DFT results

[DD-RSH-CAM] zircon-type ZrSiO4, Ge_Zr center (remark: the carriers may be the host's own; a charge may not be stable): (2+/0) transition level above the valence band = 1.81 eV, (2+/0) transition level below the conduction band = 6.19 eV
[DD-RSH-CAM] orthorhombic Si2CN4 (silicon carbodiimide nitride) (Aea2), Er replacing C (remark: the carriers may be the host's own; this method missed its lab check; 4f levels left out): (0/−) acceptor level above the valence band = 3.74 eV, (0/−) acceptor level below the conduction band = 3.71 eV
[HSE] orthorhombic disilicon dinitride oxide (#36), Co_Si center, total magnetic moment 6 μB for q = +1 and 5 μB for q = 0: (+/0) donor level above the valence band = 0.14 eV, (+/0) donor level below the conduction band = 6.45 eV
[r2SCAN+rVV10+SOC] adatom of Zr on free-standing monolayer ZrNCl (β) (remark: a shallow level, mostly set by the cell's size; depends on the cell's size; the same atoms are lower as another defect; such values missed their lab check): (+/0) donor level above the valence band = 1.80 eV, (+/0) donor level below the conduction band = 0.39 eV, (+1/0) charge transition level relative to the vacuum level = -5.14 eV